A neutral H interstitial in Pd2InO4 in I41/a (28-atom cell, from the pure elements) was studied in DFT-r2SCAN, where its defect formation enthalpy ΔH_f equals -0.8 eV.
A neutral Sn interstitial in Pb6Sn2Se7Te in Pm (32-atom cell, from the pure elements) was studied in MACE-MPA-0 (machine-learned potential), where its defect formation enthalpy ΔH_f equals 1.6 eV.
Within PET-MAD-S 1.6 (machine-learned potential), a Vac_{Ga}⁰ center in GaLaSe2 in Pmn21 (32-atom supercell, elemental reference states) is found to have a defect formation enthalpy ΔH_f of 0.2 eV.
A neutral Al-on-Ti antisite (site 1 of 2) in Ti4AlGeC2 in P-6m2 (32-atom cell, from the pure elements) was studied in DFT-PBEsol, where its defect formation enthalpy ΔH_f equals 1.8 eV.